First-principles data

When a surface F atom (bonded to Al; 0.1 Å below the adsorbate-free surface's top heavy atom; one of 4 alike) beside intact adsorbed acetic acid on AlN(0001) with 75% F coverage relative to the top-layer Al sites (coverage 1.00 per nm²) is calculated with r2SCAN on r2SCAN+rVV10 geometries (remark: the slab has an unscreened polarization field; a bond of the surface opens), the Bader charge of F (ground state) is -0.85 e, the Bader charge of F (with the core hole, counting its charge) is -0.01 e and the range of the initial-state F 1s shifts over the like atoms (highest less lowest) is 0.27 eV. When an ordered monolayer of the thiol C18H38S (R-SH → RS* + H*, R = octadecyl, H* on a surface anion) on bare La$_2$O$_3$(0001) in its hexagonal polymorph is calculated with r2SCAN+rVV10 on rev-vdW-DF2 geometries (remark: this kind of calculation missed its lab check; at one density or more, includes a rearrangement of the surface), the packing density with the lowest energy per molecule (out of 2.99, 3.74 and 4.99) is 3.74 molecules/nm². When the removal of one surface atom as PdF2(g) on Pd(111) slab, initially bare, with F surface coverage of 15.3 atoms per square nanometre (0.79 nm² cell) is calculated with rev-vdW-DF2//r2SCAN+rVV10 (remark: not checked against measurements; a rebuilt layer, which a real surface needn't reach; an upper bound; its electronic state is in doubt; r2SCAN+rVV10's magnetism here may be an artefact), the removal energy (at the easiest site found, with any ligands taken from the surface) is 3.11 eV. When ZnEt2 adsorbed on fluorinated rutile GeO2(110), with 5.6 terminal F and 5.6 bridging F per nm² (coverage 0.93 per nm², intact) is calculated with RPBE-D3//r2SCAN+rVV10 (remark: not checked against measurements; the gap nearly closes, so it's sensitive to the cell and method; depends on the slab's thickness), the adsorption energy (negative if bound) is -0.84 eV.